Calculated properties

According to r2SCAN+rVV10, YGaTe₂ (P2₁/m) has an E_form of -1.10 eV atom⁻¹.